Calculated properties

Calculations on a freestanding sheet of Sb₂SSeTe (C2/m) (2-layer stack) with DFT-LDA yield an ionization energy of 5.05 eV.
With r²SCAN, we obtain for a neutral Ca vacancy defect (Vac_{Ca}) in CaLaRh₄In₂ (P-6m2) (32-atom supercell) a mean outward shift of the defect site's first shell of neighbours of -0.097 Å and a largest shift of a host atom of 0.381 Å.
Calculations on a neutral Cu vacancy in KCuTe (P-6m2) (24-atom cell, from the pure elements) with r2SCAN+rVV10 yield a formation energy of -0.03 eV.
Calculations on a (010)-oriented slab of Al₂Si₂O₇ (around 12 Å in thickness, indices relative to the ordered structure's axes) with DFT-LDA yield an electron affinity of 3.33 eV.
With GGA-PBEsol, we obtain for a neutral P-on-Sb antisite in Sr4SbP2 (I-42d) (28-atom cell, from the pure elements) a formation energy of -0.19 eV.
Calculations on Sc₃MnAl₃Si₂ (P-62m) with GGA-PBEsol (remark: not the ground state) yield a bulk modulus of 109 GPa.
With r²SCAN, we obtain for a Zr atom occupying a Ca lattice site (Zr_{Ca}) (next to 6 Ga and 2 Ni) in Ca₃NiGa₃ (P-1) (site fraction 1/12) a lattice constant a of 4.106 Å, a lattice constant b of 5.883 Å, a lattice constant c of 14.03 Å, a mean distance from the doped site to its 8 nearest neighbours of 2.941 Å and a change in volume per atom of -2.535 %.
With r2SCAN+rVV10+SOC, we obtain for a Te atom occupying a Se lattice site (Te_{Se}) (site 2 of 3) in HfSn₃S₅Se₃ (Cm) (site fraction 1/6) (remark: doubtful: it includes the strain energy of another functional's geometry) a substitution energy of 0.57 eV.
Calculations on Hf₃MoC₄ (P-1) with MS-PBEl yield a density of states within about 0.4 eV of the Fermi level of 0.314 states/eV per atom.
With HSE12, we obtain for neutral Al on the Ag site (Al_{Ag}) in CaYAgAl (F-43m) (32-atom supercell) a density of states within about 0.4 eV of the Fermi level of 0.369 states/eV per atom.
Calculations on neutral Zr on the Ru site (Zr_{Ru}) in Zr₂RuZn₃ (R-3m) (relative to the pure elements, supercell of 24 atoms) with GGA-PBEsol yield a formation energy of 0.95 eV.
With GGA-PBEsol, we obtain for a neutral Zn-on-Cd antisite (site 1 of 2) in MgCd2Zn4O7 (Cm) (42-atom cell) a mean outward shift of the defect site's first shell of neighbours of -0.108 Å and a largest shift of a host atom of 0.159 Å.